{"formula": "B1 sodium bromide", "case": "+2.4% biaxial (001) strain at constant perpendicular cell length", "xc": "GGA-PBE", "mean distance to the closest neighbouring atom [angstrom]": 3.011, "minimum distance from Na to its nearest neighbors [angstrom]": 3.011, "maximum distance from Na to its first-shell neighbors [angstrom]": 3.083}